Simulation summary

We ran SG4 on a (11-20) slab of Pb2CdSnSe4 (space group #160) (film thickness 6.3 Å) and found that its computed band-gap energy is 0.25 eV. When Ti8Si2CN3 (space group #8) is calculated with HSE06, the computed band-gap energy is 0.00 eV. When a (110) slab of La4Ag3Cu (space group #123) (film thickness 13.1 Å) is calculated with LDA, the computed band-gap energy is 0.00 eV. We ran r²SCAN on a (10-10) slab of MgZr6Bi2 (space group #189) (film thickness 6.7 Å) and found that its computed band-gap energy is 0.00 eV. We ran r2SCAN+D3(BJ)+SOC on a (010) slab of MgZnSe2 (space group #26) (film thickness 7.1 Å) and found that its computed band-gap energy is 2.85 eV. When TaNiRh (space group #5) is calculated with HSE06 (remark: doubtful), the computed band-gap energy is 0.00 eV. We ran HSE06 on Nb4AlGeC2 (space group #187) and found that its computed band-gap energy is 0.00 eV. When Zr2SiGeO8 (space group #119) is calculated with GW (G0W0 from r2SCAN), the computed band-gap energy is 6.92 eV. When TiNiGeSi (space group #31) is calculated with PBEsol, the computed band-gap energy is 0.00 eV. When a (101) slab of La2Sb (space group #129) (film thickness 16.4 Å) is calculated with LDA, the computed band-gap energy is 0.00 eV. When bulk La2Sb (I4/mmm) is measured, the band gap is 0 eV (a metal, no gap). We ran PBEsol on a (100) slab of InGa4P4Sb (space group #44) (film thickness 6.0 Å) and found that its computed band-gap energy is 0.38 eV. We ran PBEsol on the (100) surface of Ag3In (space group Pmmn) (7.1 Å film) and found that its computed band-gap energy is 0.00 eV. When a (010) slab of Ga3BNAs3 (space group #8) (film thickness 5.5 Å) is calculated with HSE06, the computed band-gap energy is 0.78 eV. When Zn4AlIn3N4O4 (space group #1) is calculated with HSE06, the computed band-gap energy is 1.88 eV. We ran HSE12s on a (10-11) slab of VMo6 (space group #166) (film thickness 7.5 Å) and found that its computed band-gap energy is 0.00 eV. When a (110) slab of CuMoO4 (space group #63) (film thickness 9.6 Å) is calculated with MGGAC, the computed band-gap energy is 0.30 eV. When BaSr2Pd2 (space group #36) is calculated with vdW-DF3-opt2, the computed band-gap energy is 0.00 eV. We ran HSE06 on ScIrGa2 (space group P21/m) and found that its computed band-gap energy is 0.00 eV. We ran CAM-B3LYP on CdHg6SeTeS5 (space group #8) and found that its computed band-gap energy is 2.23 eV. When a (010) slab of Ca2SnSe4 (space group #55) (film thickness 17.5 Å) is calculated with HSEsol, the computed band-gap energy is 1.14 eV. We ran PBEsol on a (10-10) slab of Ni5Al (space group #189) (film thickness 7.4 Å) and found that its computed band-gap energy is 0.00 eV. We ran rMS-RPBEl on TaRhCu2Ni2 (space group #44) and found that its computed band-gap energy is 0.00 eV. We ran HSE06 on Pd3Au3Cu2 (space group Immm) and found that its computed band-gap energy is 0.00 eV. When a (100) slab of BaGa2Al4 (space group #65) (film thickness 9.0 Å) is calculated with HSE06, the computed band-gap energy is 0.00 eV.